{"formula": "normal Al-O bond near the interface of a-Al2O3 on a-InGaZnO4", "case": "0.8 Å into the amorphous Al2O3 from interface 2, total charge 0, reaction: Al-O + H2 → Al-H + H-O", "xc": "r2SCAN", "remark": "one path at one site in one model; a doubtful saddle; no saddle lies above both ends; not checked against measurements", "forward activation energy [eV]": 0.56, "back-reaction barrier, Eb,rev [eV]": 0.00}
{"formula": "wurtzite-type AlN with gallium substituted on 12.5% and yttrium on 12.5% of the cation sites", "case": "stress-free, one quasi-random Al36Ga6Y6N48 cell", "xc": "PBEsol", "κ⊥ (static, perpendicular to c, fixed strain)": 9.62, "clamped static relative permittivity along the c axis": 11.56}
{"formula": "gas-phase dissociative electron attachment e⁻ + AlH2(OMe) → AlH2 + OCH3⁻", "xc": "ωB97M-V//ωB97X-D3(BJ)", "remark": "not checked against measurements", "thermochemical threshold at 0 K [eV]": 3.50}
{"formula": "monoclinic ZrO2", "sg": "P21/c", "case": "Pd migration by the interstitial mechanism, path: the lowest for long-range travel within one plane, charge 0", "xc": "HSE06", "remark": "not checked against measurements", "minimum eigenvalue of ΔPij = Pij(saddle) − ⟨Pij(ground state)⟩, averaged over orientations, P being the elastic dipole tensor (positive for expansion) [eV]": 2.7, "ΔP2 (ΔP1 ≤ ΔP2 ≤ ΔP3), principal values of the saddle-point elastic dipole minus the orientation-averaged ground-state dipole, positive = expansive [eV]": 15.2, "largest eigenvalue of ΔPij = Pij(saddle) − ⟨Pij(ground state)⟩ averaged over orientations (positive for lattice expansion) [eV]": 25.2}
{"formula": "TiZrPb2O6", "sg": "R3m", "case": "substitutional Hf impurity at the Ti site (Hf_Ti)", "xc": "DD-RSH-CAM", "remark": "a charge may not be stable", "q_max (stable charge states) [e]": 2}
{"formula": "the reaction Hf(CH3NCH2)(N(CH3)2)3* → Hf(N(CH3)2)3* + CH3NCH2* on Hf/N-terminated HfN(100)", "xc": "harmonic transition-state theory on r²SCAN+rVV10//rev-vdW-DF2", "remark": "the same calculation in rev-vdW-DF2 missed its lab check on barriers; the program warned about an electronic state; no saddle, as the path falls straight to the products", "decadic logarithm of the forward rate coefficient in s⁻¹ at 200 °C": -0.6, "decadic logarithm of the forward rate coefficient in s⁻¹ at 300 °C": 1.7, "decadic logarithm of the forward rate coefficient in s⁻¹ at 400 °C": 3.4, "log10 of the site-normalized backward rate constant in s⁻¹ at unit coverages, 300 °C": 4.8}
{"formula": "amorphous InGaZnO4 of low density (5.53 g/cm³)", "case": "mean spectrum of 8 random O atoms, defect-free, quenched sample 2, 1 eV broadening, energy scale calibrated to ZnO's measured peak", "xc": "r²SCAN with a full core hole", "remark": "such values missed their lab check; a learned potential made the glass", "O K-edge onset energy (σ = 0.25 Mb) [eV]": 532.02, "O K-edge XAS intensity-weighted average energy (IWAE, 528–548 eV) [eV]": 538.63, "1st peak energy in O K-XANES (of 2 peaks) [eV]": 534.2, "photon energy of O K-edge absorption peak 2 of 2 [eV]": 545.0}
{"formula": "amorphous InZnO_x (In/Zn = 2/1)", "case": "H atom (neighbours In at 1.87 Å (which has 5 O), In at 2.11 Å (5 O); nearest O at 2.40 and 2.50 Å) at an O vacancy holding one H (charge 0; as H on metal; the missing O was bonded to 4 In; nearest metals In at 2.0 Å, In at 2.2 Å, In at 2.2 Å, In at 2.7 Å and Zn at 3.6 Å)", "xc": "r2SCAN", "remark": "a learned potential made the glass; it may ionize in a larger cell; this form is never the stable one in HSE06", "s-orbital spin population in the atom's PAW sphere [electrons]": 0.008}
{"formula": "Sr2TiO4 in the Ruddlesden-Popper structure", "case": "(001) film at +3% biaxial strain, space group Aea2, the ideal Ruddlesden-Popper cell's axes a ≤ b", "xc": "LDA", "remark": "the same calculation in PBEsol on the r2SCAN+rVV10 structure missed its lab check; functionals give different space groups", "ε∞ along a": 4.93, "high-frequency relative permittivity ε∞ in the b direction": 4.93, "high-frequency dielectric constant along c": 4.82}
{"formula": "gas-phase reaction Ga(NEt2) → Ga + NEt2", "xc": "a collision-limit estimate on CCSD(T)//PBE0-D3(BJ)", "remark": "not checked against measurements", "log10 of the upper limit to the high-pressure-limit rate constant (s⁻¹) at 200 °C": -16.9, "log10 of the upper limit to the high-pressure-limit rate constant (s⁻¹) at 300 °C": -11.0, "log10 of the upper limit to the high-pressure-limit rate constant (s⁻¹) at 400 °C": -6.9}
{"formula": "Co(CH2CHCH2)(CO)3* on Si-terminated CoSi2(111)", "xc": "RPBE//rev-vdW-DF2", "remark": "the same calculation in rev-vdW-DF2 missed its lab check; an adsorbed state has a lower form, perhaps behind a barrier", "adsorption energy ΔE_ads (exothermic negative) [eV]": 0.29, "ΔE_form (ref. Co(s), CH4(g), H2O(g), H2(g)) [eV]": 9.91}
{"formula": "appearance of Cl⁺ from gaseous SO2Cl2 under electron impact (co-products: SO2Cl + 2 e⁻)", "xc": "PBE0-D3(BJ)//ωB97X-D3(BJ)", "remark": "not checked against measurements", "thermochemical threshold at 0 K [eV]": 15.52}